Simulation summary

We ran RPBE on a perfect crystal of bcc Mo (tensile test along the (112) normal at 0 K with fixed in-plane lattice parameters and no shear, slip prevented by using the smallest cell, tension taken as positive) and found that its normal stress at 0% elongation is -0.2 GPa, its normal stress at 3% elongation is 10.4 GPa, its normal stress at 6% elongation is 18.6 GPa, its normal stress at 9% elongation is 24.8 GPa, its normal stress at 12% elongation is 29.5 GPa and its normal stress at 15% elongation is 32.9 GPa.